Computed values

compound	symmetry	system	theory	remark	result	experimental value
monoclinic RuNiGe$_{2}$	P2$_{1}$/m, no. 11	+2.4% biaxial strain in (001), no Poisson relaxation	DFT-LDA	-	DOS within ~0.2 eV of E$_{F}$ 0.437 states/eV per atom; strain energy per atom 19.69 meV atom⁻¹; mean in-plane stress σ$_{∥}$ (positive = tensile) 9.026 GPa	-
AlCu	P4/mmm	-	DFT (PBE)	-	DOS within ~0.2 eV of E$_{F}$ 0.343 states/eV per atom; average band velocity magnitude at E$_{F}$ 9.426 10⁵ m/s	-
cubic Mn$_{3}$ZnN	Pm-3m, no. 221	-	DFT (PBE)	-	DOS within ~0.2 eV of E$_{F}$ 0.748 states/eV per atom; spin polarization ratio near the Fermi energy -16.00 %; largest local magnetic moment (spin contribution) 1.272 μ_B	ordered moment 0.617 μB (cubic, for Mn, 4.2 K, Mn I site)
monoclinic TaVN$_{2}$	Cm, no. 8	-	r2SCAN+rVV10	-	DOS within ~0.2 eV of E$_{F}$ 0.397 states/eV per atom	-
cubic IrCs2Cl6	Fm-3m, no. 225	-	r2SCAN+rVV10	-	DOS within ~0.2 eV of E$_{F}$ 0.699 states/eV per atom; spin polarization ratio near the Fermi energy -99.09 %; largest local magnetic moment (spin contribution) 0.629 μ_B	-
tetragonal Sr$_{2}$BiVO$_{6}$	P4/mmm, no. 123	-	DFT (PBE)	not the ground state	DOS within ~0.2 eV of E$_{F}$ 0.166 states/eV per atom; spin polarization ratio near the Fermi energy 64.33 %; largest local magnetic moment (spin contribution) 0.959 μ_B	-
orthorhombic Ti$_{2}$Nb$_{3}$CN$_{4}$	Immm, no. 71	-	optB88-vdW	-	DOS within ~0.2 eV of E$_{F}$ 0.425 states/eV per atom	-
B2 MgAu	Pm-3m	-	DFT (r2SCAN)	-	DOS within ~0.2 eV of E$_{F}$ 0.269 states/eV per atom; average band velocity magnitude at E$_{F}$ 14.05 10⁵ m/s	-
hexagonal WTiSe$_{2}$Te$_{2}$	P-6m2, no. 187	-	vdW-DF-C09	-	DOS within ~0.2 eV of E$_{F}$ 0.467 states/eV per atom	-
tetragonal TaO$_{2}$ (tantalum dioxide)	I4$_{1}$/amd, no. 141	-	DFT (r2SCAN)	-	DOS within ~0.2 eV of E$_{F}$ 0.213 states/eV per atom	-
Nb2SSe3	-	sheet, on the lattice of Re2SSe3	DFT (r2SCAN)	-	DOS within ~0.2 eV of E$_{F}$ 0.931 states/eV per atom	-
W	Im-3m	-	SCAN	-	DOS within ~0.2 eV of E$_{F}$ 0.408 states/eV per atom; average band velocity magnitude at E$_{F}$ 9.035 10⁵ m/s; VRH shear modulus G 156.2 GPa; isotropic Young's modulus in the Voigt–Reuss–Hill (VRH) scheme 406.5 GPa; elastic constant C$_{11}$ 590.5 GPa; elastic constant C$_{12}$ 216.6 GPa	shear modulus 161 GPa (approximate value), Young's modulus 406 GPa (bcc, 298 K), C11 533 GPa (bcc), C12 201 GPa (single crystal)